DFT (PBEsol) gives Au2CaSi2 in I4/mmm, #139 (on the lattice of CaNi2Si2) a frequency of the lowest Γ-point optical mode (negative values denote imaginary frequencies) of 88.27 cm-1.
DFT (PBEsol) gives GaAlP2 in R3m (at 1.5 GPa) a frequency of the lowest Γ-point optical mode (negative values denote imaginary frequencies) of 86.12 cm-1.
WC predicts that SbO2 in I4_1/amd, #141 has an average DOS within approximately ±0.2 eV of the Fermi level of 0.235 states/eV per atom.
PBE0@PBE gives ordered MoS0.25Se1.75 in Cm, #8 (+0.8% biaxial strain in the (100) plane) a calculated E_g (direct) of 2.337 eV.
DFT (PBE) predicts that α-GaPO4 in P3_121, #152 (-1.2% biaxial strain in the (0001) plane) (remark: doubtful) has an orientationally averaged effective hole mass (harmonic average) of 8.297 m_e.
DFT (PBE) predicts that TaNbP2 in P-6 (remark: doubtful: it includes the strain energy of another functional's geometry) has a heat of formation of -0.4 eV atom⁻¹.
r2SCAN meta-GGA predicts that a sheet of Ga2Se2Te has an average DOS within approximately ±0.2 eV of the Fermi level of 0.243 states/eV per atom.
DFT (PBEsol) predicts that WHfSi4 in Cmmm, #65 has a volume of 14 Å³ per atom.
PET-OMat-S (machine-learned potential) gives Zn2CdO3 in Cm, #8 (+1.5% uniaxial strain along [100]) an E_strain of 0.833 meV atom⁻¹ and a uniaxial stress (tension positive) of 1.332 GPa.
DFT (PBEsol) predicts that MgSiO3 in Cm has a m_e* of 0.39 m_e.
r2SCAN meta-GGA gives Bi2P2Te3 in R-3m, #166 (remark: doubtful: it includes the strain energy of another functional's geometry) a heat of formation of 0.2 eV atom⁻¹.
DFT (PBEsol) predicts that PdPtTe2Se2 in Pm, #6 (+2.4% uniaxial strain along [010], other dimensions held) has an average DOS within approximately ±0.2 eV of the Fermi level of 0.410 states/eV per atom, an E_strain of 5.874 meV atom⁻¹ and a uniaxial stress (tension positive) of 3.605 GPa.
DFT (PBE) gives ordered In0.25Ga0.25Al0.5N in Pm, #6 (+2% biaxial strain in the (001) plane) a calculated E_g (direct) of 1.507 eV.
r2SCAN meta-GGA predicts that Li2Ni3SbO8 in R-3m has a magnetic moment per atom of 0.2 μB per atom.
DFT-LDA predicts that ordered MoS1.5Se0.5 in P-3m1, #164 (+3% biaxial strain in the (0001) plane, other dimensions held) has an orientationally averaged effective hole mass (harmonic average) of 0.678 m_e, an E_strain of 26.97 meV atom⁻¹ and a mean in-plane stress (negative in compression) of 7.590 GPa.
PBE+D3(BJ) predicts that high cristobalite (SiO2) (+1.2% uniaxial strain along [001]) (remark: doubtful) has an orientationally averaged effective hole mass (harmonic average) of 1.326 m_e.